DFT results

r²SCAN run on SnSi5 [I-4m2], at 3 GPa (remark: without LO-TO splitting) finished: top zone-centre optical mode = 502 cm^-1